Calculated properties

At the rev-vdW-DF2 level, the band of the wag of CH2 bonded to C and Si (mixed with the rock of CH3 bonded to C; one mode per cell) at the reacting site after the step O-H* + Si(nPr)(OMe)3 → O-Si(nPr)(OMe)2* + MeOH on amorphous SiO₂ with 4.1 OH/nm² (1.5 nm² cell) (remark: not checked against measurements; one small patch, and a learned potential made the glass; the product may have lower forms) shows an IIR per cell (E ⊥ surface) of 21 km/mol.
According to ωB97M-V/SMD//B3LYP-D4, TS1 for Si–Ge bond cleavage in SiH(GeH₃)(SiH₃)-GeH₃ (SiGe cluster model) by aqueous HF₂⁻ (3 further explicit waters, etchant at 1 mol/L, associative path; at this point: Si-F forms) has a WBI of the Si–Ge bond to the leaving group of 0.97, an IAO partial charge of the central Si of 0.33 e, a leaving Ge atom charge (IAO) of 0.21 e and a Si-F WBO (bond being formed) of 0.19.
At the G₀W₀@r²SCAN + r²SCAN relaxation energies level, As on O's site in Cu2O (Pn-3m) (remark: spin-orbit coupling matters here, and is left out; the carriers probably lie mostly on the host's atoms; not converged with the cell's size; not checked against measurements) shows a (−1/0) defect level above the top of the valence band of 0.89 eV.
According to r²SCAN+rVV10, a surface Ir atom (bonded to O and 9 Ir, and to Hf of the adsorbate; 1.3 Å below the adsorbate-free surface's top heavy atom) beside intact adsorbed Hf(NMe2)4 on (2×2)-O_fcc/Ir(111) at θ_O = 0.25 (coverage 0.98 per nm²) has an internuclear distance of the iridium-oxygen bond of 2.12 angstrom, a shortest Ir–Ir bond of 2.61 angstrom, a largest bonded Ir–Ir distance of 2.85 angstrom and an interatomic distance of the Ir-Hf bond (substrate to adsorbate) of 2.79 angstrom.
At the B2GP-PLYP-D3(BJ)//ωB97X-D3(BJ) level, gaseous GaBr2I (name: dibromoiodogallium) (remark: not checked against measurements) shows an AIE of 9.77 eV and an AEA of 2.01 eV.
At the HSE level, the Mn_Ga defect in wurtzite gallium(III) nitride (neutral, 4 unpaired electrons) (remark: from a small supercell, whose images affect the defect strongly) shows a Mn self-force constant along the softest principal axis of 9.5 eV/Å², a Mn self-force constant in the principal direction of intermediate stiffness of 15.7 eV/Å² and an on-site force constant of Mn along the stiffest direction of 17.2 eV/Å².
According to rev-vdW-DF2, the reaction Rh(Me-amd)(CO)2* → Rh(CH3NC(CH3)NCH2)(CO)2* + H* on Al/Rh-terminated RhAl(110) (Me-amd: N,N'-dimethylacetamidinate) has a C-H bond length in the transition state (breaking bond) of 2.00 angstrom, an imaginary frequency of the transition state (magnitude, rigid slab) of 394 1/cm, a net Bader charge of the adsorbate at the transition state of -0.62 e and a ZPE difference between transition state and initial state of -0.19 eV.
At the transition-state theory on HSE06-D3(BJ)//r²SCAN+rVV10 level, the reaction [C5H7O2]* + Ru(dmbd)(CO)3 → [C5H7O2]Ru(dmbd)(CO)2* + CO (Ru(dmbd)(CO)3 = tricarbonyl(2,3-dimethylbutadiene)ruthenium) at a full inhibitor layer of acetylacetone (enol) (bound by Hacac + NH2* → C5H7O2* + NH3; 3.4 per nm²) on a-Si₃N₄ with 4.3 NH₂/nm² and 4.3 NH/nm² (1.16 nm² cell, gas at 10 Pa) (remark: not checked against measurements; an unconfirmed saddle; its edge-sharing tetrahedra may be unusually reactive; one patch of a glass that a learned potential made; the slab has a lower form; with estimated vibrations) shows an Arrhenius activation energy at 250 °C, relative to the adsorbed state of 1.70 eV, a common logarithm of the forward reaction rate coefficient (per second, from the adsorbed state) at 250 °C of -2.2, a log10 of the back-reaction rate constant in s⁻¹ at 250 °C of 6.6 and a log10 γ (γ = reaction probability per collision) at 250 °C of -15.8.
According to RPBE//rev-vdW-DF2, the reaction CH2N* → CH2* + N* on Si-terminated NbSi2(10-12) (remark: not checked against measurements; the surface itself rearranges) has a reaction energy with each species adsorbed separately of -0.45 eV.
At the ωB97M-V/SMD//B3LYP-D4 level, aqueous Si-C hydrolysis of low-k OSG (cluster model Si(OH)₂F-CH₃) (3 further explicit waters, in pure water, direct path with no adduct) (remark: this method missed its lab check) shows a free energy of the pre-reaction complex with respect to the isolated reactants at 25 °C of 8.8 kJ/mol, a Gibbs energy of the transition state relative to the separated reactants (Si-O forms, Si-C breaks and 3 H transfers, 25 °C) of 185.7 kJ/mol and a free energy of the product complex with respect to the isolated reactants at 25 °C of -75.0 kJ/mol.
According to PBE0-D3(BJ)/SMD//B3LYP-D4, the aqueous cleavage of the In-O bond of In(OH)2(H2O)-OGa(OH)2(H2O) (a cluster model of an oxide of In, Ga, Zn or Sn, such as IGZO or ITO) by oxalic acid (3 further explicit waters, etchant at 1 mol/L, a path on which the metal first binds the new group) (remark: this method missed its lab check; no saddle was found, so a constrained structure stands in for it; includes the metal's uptake of water; the metal may hold too few waters; forms with a further bridge, which can be much lower, were left out) has a Gibbs free energy change ΔG on going from the separated reactants to the second TS (In–O bond formation) at 25 °C of -50.8 kJ/mol.
At the r²SCAN with semicore states level, a Zn atom (bonded to 4 O at 1.88 to 2.12 Å) in amorphous gallium zinc oxide with an atomic Ga:Zn ratio of 1:5 (defect-free, quenched sample 2) (remark: such values missed their lab check; a learned potential made the glass; the sign means little, as η is near 1) shows a C_Q(⁶⁷Zn) of -33.0 MHz.
At the r²SCAN level, an O atom (bonded to 1 In and 3 Zn; 2.63 Å from the defect) at an O vacancy holding one H (charge +1; as H on metal; the missing O was bonded to 1 In and 2 Zn; nearest metals Zn at 1.8 Å, In at 2.0 Å, Zn at 2.8 Å, Zn at 2.9 Å and Zn at 3.0 Å) in amorphous multicomponent oxide with In, Ga and Zn cations in a mole ratio of 1:1:2 (remark: not checked against measurements; a learned potential made the glass; without the cell's charged background, about 0.2 eV higher per unit of positive charge; with the core hole its sign may differ) shows an O 1s binding energy shift without final-state effects, relative to the O average in the defect-free film of -0.32 eV and an initial-state O 1s core-level binding energy shift relative to the same atom in the defect-free structure of 0.12 eV.
At the ωB97M-V//ωB97X-D3(BJ) level, the gas-phase dissociation Hguan⁺ → CH3CHNHC(N(CH3)2)NCH(CH3)2 + CH3⁺ (parent molecule: N,N'-diisopropyl-N'',N''-dimethylguanidine) (remark: not checked against measurements) shows an energy change on dissociation at 0 K of 6.10 eV.
According to LAK on r²SCAN geometries, a Zn atom (bonded to 4 O; 3.73 Å from the defect) at an O vacancy holding one H (charge -1; as H on metal; the missing O was bonded to 1 In, 1 Ga and 2 Zn; nearest metals Ga at 1.2 Å, Ga at 1.7 Å, Ga at 2.8 Å, Zn at 3.0 Å and In at 3.3 Å) in a-InGaZnO₄ obtained at a quenching rate of 3 K ps⁻¹ (remark: such values missed their lab check; a learned potential made the glass; it may ionize in a larger cell; metals trap two of the electrons, and in HSE06 such forms are almost never as stable as charge +1) has a C_Q(⁶⁷Zn) of -21.9 MHz.
According to B2GP-PLYP-D3(BJ)//ωB97X-D3(BJ), the gas-phase dissociative electron attachment e⁻ + GeCp(OH) → Ge(OH) + Cp⁻ (remark: not checked against measurements) has a thermochemical onset at 0 K of 1.08 eV.
According to r²SCAN+rVV10, the reaction N-H* + Mo(C6H6)2 → N-Mo(C6H6)(C6H6·H)* on AlN(0001), with NH2 on three in four of the top Al atoms and NH3 on the rest (1.00 nm² cell) (remark: not checked against measurements; a structure isn't fully relaxed; the polar slab has an unscreened field) has a reaction energy to the adsorbed products, relative to the separated reactants of 1.67 eV.
According to r²SCAN+rVV10 on rescaled rev-vdW-DF2 geometries, a layer of atomic O on the Si-terminated tetragonal MoSi2(112) surface (4.8 O atoms/nm²) (remark: the same calculation in rev-vdW-DF2 missed its lab check on pure metals) has a mean adsorption energy per O atom (O taken from gaseous H2O minus H2, negative if exothermic) of -1.13 eV.
At the ωB97X-D3(BJ) level, gaseous SnCl2(NH3)⁺ (doublet, cation of: amminedichlorotin) shows a ZPVE of 1.125 eV, a minimum harmonic frequency ω_min of 30 1/cm and a highest vibrational frequency in the harmonic approximation of 3558 1/cm.
At the rev-vdW-DF2 level, CH3CHCH2 adsorbed on Rh(111) precovered with 9.9 CO per nm² (1.01 nm² cell) shows a shortest C–Rh bond length between adsorbate and surface of 2.22 angstrom, a longest intra-adsorbate C-H bond length of 1.12 angstrom and a longest intra-adsorbate C-C bond length of 1.49 angstrom.
At the r²SCAN+rVV10 level, the reaction Cl* + Si2H6 → SiH3* + SiH3Cl on Cl-capped silicon (100)-(2×1) surface, one Cl on each atom of the dimers (1.18 nm² cell) shows a length of the new Si-Si bond in the product of 2.35 Å.
According to optB88-vdW//rev-vdW-DF2, CH₂CN* → CHCN* + H* on Co(0001) (remark: the same calculation in rev-vdW-DF2 missed its lab check) has an activation energy (Ea) relative to the adsorbed reactant state of 0.90 eV.
At the rev-vdW-DF2 level, Cl adlayer on the Si-terminated Mo₅Si₃(110) surface (1.01 nm² cell) (remark: the surface itself rearranges; at best metastable in rev-vdW-DF2) shows a work function at a coverage of 10.9 per nm² of 5.39 eV and a Δq_Bader per adsorbate (mean, negative for electron gain) at 10.9 nm⁻² of -0.63 e.
According to DFT-LDA, gadolinium-doped wurtzite GaN (16.7% of cation sites) ((0001) film at +3% biaxial strain, one quasi-random Ga40Gd8N48 cell, single domain) (remark: not checked against measurements) has a C11 of 253 GPa, a C12 of 103 GPa, a C13 of 101 GPa, a C33 of 254 GPa and a C44 of 82 GPa.